crystal	space group	system	method	remark	defect formation energy [eV]
Mo2S3Se	P3m1, no. 156	neutral vacant S site (site 2 of 3), 24-atom cell, chemical potentials of the pure elements	rVV10	doubtful: it includes the strain energy of another functional's geometry	2.93
SnSi7	P-4m2, no. 115	neutral vacant Si site (site 3 of 4), Si-rich limit, 32-atom supercell	GGA-PBEsol	doubtful: it includes the strain energy of another functional's geometry	3.46
CdZn5Se5Te	Cm	neutral Te-on-Zn antisite (site 2 of 5), 36-atom cell, from the pure elements	GGA-PBEsol	-	3.08
NaCl-type rubidium bromide	-	neutral interstitial H, Br-rich limit, 32-atom supercell	PW91	doubtful: it includes the strain energy of another functional's geometry	2.27
Cu3Ga	P63/mmc	neutral Ga vacancy, 24-atom cell, Ga-rich	GGA-PBE	-	1.64
CaCu5-type lanthanum pentanickel	-	neutral vacant La site, La-rich limit, 36-atom supercell	PET-OMat-S (machine-learned potential)	-	4.51
InGaAl2O6	R3, no. 146	neutral In on the Ga site, 40-atom cell, chemical potentials of the pure elements	GGA-PBEsol	-	0.98
Nb2AsP	Imm2, no. 44	neutral vacant Nb site (next to 2 As and 4 P), 36-atom cell, chemical potentials of the pure elements	r2SCAN+SOC	doubtful: it includes the strain energy of another functional's geometry	4.24
NiCo3Si8	Cmmm, no. 65	neutral Co on the Si site (next to 4 Co), 24-atom cell, chemical potentials of the pure elements	GGA-PBEsol	-	1.29
YSc2N3	C2/m	neutral N vacancy (site 3 of 4), 24-atom cell, from the pure elements	GGA-PBE	-	3.31
Ga4Te3Se	P3m1, no. 156	neutral Ga on the Te site (site 2 of 3), 32-atom cell, chemical potentials of the pure elements	r2SCAN+D3(BJ)	-	2.26
SnSi3	P-3m1	neutral Sn vacancy, 32-atom cell, Sn-rich	GGA-PBE	doubtful: it includes the strain energy of another functional's geometry	1.06
elemental selenium (Se)	P3121, no. 152	neutral interstitial O, 27-atom cell, chemical potentials of the pure elements	SevenNet-0+D3(BJ) (machine-learned potential)	-	-0.33
VIr3	I4/mmm, no. 139	neutral vacant Ir site (site 1 of 2), Ir-rich limit, 32-atom supercell	GGA-PBE	doubtful: it includes the strain energy of another functional's geometry	2.75
TiIrO4	Cmmm, no. 65	neutral vacant O site (next to 1 Ir and 2 Ti), 24-atom cell, chemical potentials of the pure elements	r²SCAN	-	3.83
Ga2Al2N3As	P3m1, no. 156	neutral Ga on the Al site (4-fold site), 32-atom cell, chemical potentials of the pure elements	GGA-PBE	doubtful	1.64